Simulation summary

Calculations on a 2D form of Ga$_2$InSe$_3$ with LAK (remark: doubtful) yield an ionisation energy of 6.11 eV.
Calculations on neutral V$_\text{Cd}$ (site 1 of 2) in CdS$_3$Zn$_2$ (space group P3m1) (36-atom cell) with WC (remark: doubtful: the moment doesn't fit the electron count, so bands are partly filled on this k-mesh) yield a net μ$_{spin}$ per cell of 0.643 μ_B and a largest on-site spin moment of 0.059 μ_B.
With TPSS, we obtain for a PdPtS$_2$Se$_2$(001) slab (space group P2$_1$/c) (5.6 Å film) an ionisation energy of 5.13 eV.
With vdW-DF2, we obtain for an O$_5$TaV(010) slab (space group P2$_1$/m) (3.7 Å film) a calculated bandgap energy of 1.85 eV.
With revPBE+D3(BJ), we obtain for Cd$_2$Cl$_6$Zn (space group C2/m) (remark: doubtful: it includes the strain energy of another functional's geometry) a formation energy from the elements of -1.19 eV atom⁻¹.
Calculations on a thin (100)-oriented layer of O$_4$RuW (about 10 Å thick ({110} on the underlying tetragonal axes), with Se for the outermost O) with HSE06 yield a calculated bandgap energy of 0.00 eV.
With LDA, we obtain for a 2D form of TlI (thallium(I) iodide) (space group Cmcm) (1 layer) an electron affinity χ of 2.72 eV. Experiment gives TlI (Cmcm) an electron affinity of 3 eV.
With MACE-MPA-0 (machine-learned potential), we obtain for Sn$_\text{Ga}$ in Al$_3$As$_2$GaP$_2$ (space group Pm) (1 in 4) a ΔE$_{sub}$ of 0.89 eV.
Calculations on a sheet of Sn4S3O with PBEsol (remark: doubtful: the cell and its end members may not have kept one structure) yield a mixing enthalpy ΔH$_{mix}$ with respect to SnO and SnS in the same 2D structure of 55.39 meV/atom.
Calculations on HgMnSSe (space group P3m1) with SevenNet-0 (machine-learned potential) yield a V/N of 26.7 Å³/atom.
Calculations on a 2D form of alpha-tin monoxide (space group P4/nmm) (3 layers) with LDA yield an electron affinity χ of 4.03 eV. In the lab, SnO (P4/nmm) shows an electron affinity of 3.8 eV (printed film about 4 nm thick, UPS).
Calculations on a sheet of HfZrS4 (space group C2/m) (1 layer) with LDA yield an ionisation energy of 6.60 eV.
With SevenNet-l3i5 (machine-learned potential), we obtain for a neutral H interstitial in rutile TiO2 (space group P42/mnm) (24-atom cell, Ti-rich) an energy of formation of 0.20 eV.
Calculations on the (001) surface of galena (lead(II) sulfide) (space group Fm-3m) (9.0 Å film) with CHGNet 0.3.0 (machine-learned potential) yield a surface energy per unit area of 0.11 J/m2.
Calculations on BaBr$_{12}$Cs$_8$Pb (space group R-3) with PET-OMat-S (machine-learned potential) yield a V/N of 46.9 Å³/atom.
Calculations on Bi$_\text{Sn}$ in ilmenite-type zinc metastannate (1 in 8) with PBEsol (remark: doubtful) yield a net μ$_{spin}$ per cell of 0.926 μ_B.
With PBE, we obtain for the (100) surface of Nb2AsP (space group Imm2) (8.4 Å film) (remark: doubtful: it includes the strain energy of another functional's geometry) a surface energy per unit area of 2.41 J/m2.
With PBEsol, we obtain for a neutral Pb vacancy in Ta6InPb (space group Pm-3) (32-atom cell) a N(E) within ~0.4 eV of E$_F$ of 1.165 states/eV per atom.
With PBE, we obtain for a thin (110)-oriented layer of InSb (indium antimonide) (about 9 Å thick, with As for the outermost Sb) an ionisation energy of 4.73 eV.
With r2SCAN, we obtain for neutral N$_\text{i}$ in MoW (space group Cmme) (under -1.6% of biaxial strain in the (001) plane ({110} on the underlying cubic axes), 36-atom cell) a N(E) within ~0.4 eV of E$_F$ of 0.510 states/eV per atom.
Calculations on CdMg3SeTe2S (space group Pmm2) with PET-MAD-S 1.6 (machine-learned potential) yield a v$_t$ (polycrystal) of 2.037 km/s and a Debye temperature from elastic constants of 220.9 K.
Calculations on zinc-blende GeSi with LDA yield a calculated largest eigenvalue gap in the neighborhood of the Fermi level of 0.495 eV and a calculated E$_{gap}$ (HOMO-LUMO) of 0.495 eV. In the lab, Si0.5Ge0.5 (alloy, amorphous) shows an optical gap of 1.43 eV (film, hydrogenated a-Si,Ge:H, about 50 at.% Ge, magnetron sputtered, Tauc plot).
Calculations on a 2D form of CuI (copper iodide) (space group P3m1) (4 layers) with HSE06 yield a calculated bandgap energy of 2.95 eV. Experiment gives bulk CuI (γ, zincblende, F-43m) a band gap of 3.12 eV (direct).
Calculations on Ru$_\text{Ir}$ in IrO$_4$Ti (space group Cmmm) (1 in 4) with PBE yield a cell parameter a of 6.491 Å, a b-axis length of 6.538 Å, a lattice parameter c of 3.078 Å, an average distance from the impurity site to the 6 nearest atoms of 1.983 Å and a relative change in volume per atom of -0.251 %.